Calculated properties

ZrF$_4$ (amorphous), reaction Zr* + 4 F* + 3 HCl(g) → Zr vacancy + ZrFCl3(g) + 3 HF(g) at a top Zr atom (originally bonded to 6 F), 1.39 nm² surface cell
functional: rev-vdW-DF2//r²SCAN+rVV10
remark: r2SCAN+rVV10 missed its lab check on which materials etch; one site of one small amorphous model
overall reaction energy per atom removed: 3.07 eV

GaF$_3$ (amorphous), reaction Ga* + 3 F* + 3 SiCl4(g) → Ga vacancy + GaCl3(g) + 3 SiFCl3(g) at a top Ga atom (originally bonded to 5 F), 1.39 nm² surface cell
functional: rev-vdW-DF2//r²SCAN+rVV10
remark: r2SCAN+rVV10 missed its lab check on which materials etch; one site of one small amorphous model
overall reaction energy per atom removed: -0.09 eV

ZrF$_4$ (bulk) (C2/c), etch reaction ZrF4(s) + 2 HI(g) → ZrF2I2(g) + 2 HF(g)
functional: rev-vdW-DF2//r²SCAN+rVV10
remark: only r2SCAN+rVV10 has a lab check's verdict
overall reaction energy per atom removed: 2.61 eV

fluorinated α-Al$_2$O$_3$(0001) with 10.2 F/nm², reaction Al* + 3 F* + 3 HBr(g) → Al vacancy + AlBr3(g) + 3 HF(g) at a top Al atom (originally bonded to 3 F and 3 O), on a reconstructed surface, cell area 1.37 nm²
functional: HSE06-D3(BJ)//r²SCAN+rVV10
remark: r2SCAN+rVV10 missed its lab check on which materials etch; the starting site has a lower form; the surface has many rebuilt forms, and lower ones may exist
overall reaction energy per atom removed: 4.92 eV

bare wurtzite ZnO(10-10), reaction Zn* + 2 HCl(g) + NH3(g) → Zn vacancy holding 2 H + ZnCl2(NH3)(g) at a top Zn atom (originally bonded to 3 O), 1.34 nm² cell
functional: rev-vdW-DF2//r²SCAN+rVV10
remark: not checked against measurements
overall reaction energy per atom removed: -2.06 eV

LiF(100), reaction Li* + F* + SiI4(g) → Li vacancy + LiI(g) + SiFI3(g) at a top Li atom (originally bonded to 5 F), 1.18 nm² cell
functional: rev-vdW-DF2//r²SCAN+rVV10
remark: r2SCAN+rVV10 missed its lab check on which materials etch
overall reaction energy per atom removed: 2.93 eV

HfF$_4$ (amorphous), reaction Hf* + 4 F* + 4 SiCl4(g) → Hf vacancy + HfCl4(g) + 4 SiFCl3(g) at a top Hf atom (originally bonded to 6 F), 1.39 nm² surface cell
functional: rev-vdW-DF2//r²SCAN+rVV10
remark: r2SCAN+rVV10 missed its lab check on which materials etch; one site of one small amorphous model
overall reaction energy per atom removed: 1.15 eV

YF$_3$(010) surface, reaction Y* + 3 F* + 3 C2H6(g) → Y vacancy + Y(C2H5)3(g) + 3 HF(g) at a top Y atom (originally bonded to 8 F), 1.66 nm² surface cell
functional: HSE06-D3(BJ)//r²SCAN+rVV10
remark: r2SCAN+rVV10 missed its lab check on which materials etch
overall reaction energy per atom removed: 13.89 eV